Computed values

monoclinic ZrO₂ (space group P2₁/c), F incorporated on the O sublattice (F(O)), net charge +1, at the O lattice position having 3 Zr atoms 2.05 to 2.16 Å away; DFT (r2SCAN) (remark: such values missed their lab check); initial-state chemical shift of the oxygen 1s binding energy for one atom 3.3 Å from the centre of the defect, referenced to the perfect lattice 0.19 eV; initial-state chemical shift of the oxygen 1s binding energy for one atom 3.6 Å from the centre of the defect, referenced to the perfect lattice 0.23 eV; initial-state chemical shift of the oxygen 1s binding energy for one atom 4.0 Å from the centre of the defect, referenced to the perfect lattice 0.33 eV; initial-state chemical shift of the oxygen 1s binding energy for one atom 4.1 Å from the centre of the defect, referenced to the perfect lattice 0.27 eV; O 1s binding energy shift from the defect-free crystal in the initial-state approximation, for one atom 4.3 Å from the defect centre (lower value of 2 site types at this distance) 0.29 eV; initial-state ΔEB(O 1s) w.r.t. perfect crystal (one atom at r = 4.3 Å from defect center, higher-valued of 2 site types at this r) 0.37 eV